- intermetallic TiNiAl6 (C2/m), P = 5 GPa: EAM (force field) (remark: doubtful: it relaxed to a cell whose proportions differ from the given one's by over 8%) volume per atom 15 Å^3/atom